DFT results

1. CSi5 in P3m1, substitutional B impurity at the Si site (B(Si)) (site 2 of 5), on 1 of 20 sublattice sites: GFN1-xTB (tight binding) density of states within about 0.4 eV of the Fermi level 0.147 states/eV per atom
2. CsInO2 in P6_3/mmc, (11-20) facet, t_film = 6.8 Å: PBEsol surface energy 0.41 J/m²
3. Cs2PbSnCl6 in P4/mmm: PBE lattice constant a 5.682 Å, lattice constant c 11.35 Å, density 3.644 g/cm³, mean distance to the nearest neighbour 3.057 Å, mean distance from Cl to its 2 nearest neighbours 2.840 Å
4. Ti3Rh5 in Pbam, substitutional Pd impurity at the Rh site (Pd(Rh)) (next to 6 Rh and 6 Ti), 10% Pd doping: PBEsol (remark: doubtful: the average over energy may be far from the value at the Fermi level itself, and can even change the other way) density of states within about 0.4 eV of the Fermi level 0.536 states/eV per atom